Simulation summary

Crystal, Space group, Functional, Result
Hf2HSe, P4/nmm, r²SCAN+rVV10, net spin moment 0.00 μB per atom
L12 Mn3Sb, Pm-3m, r2SCAN meta-GGA, average volume per atom 16.3 A^3/atom
Ca4NiAu7, P1, r2SCAN meta-GGA, bulk modulus 76 GPa
Hf2TaC2Te, P63/mmc, r2SCAN meta-GGA, density ρ 12.54 g cm⁻³; signed distance to the hull of all other phases (positive above) 171 meV/atom; cohesive energy (E_coh) 7.16 eV atom⁻¹; total density of states (TDOS) at EF 0.25 per eV per atom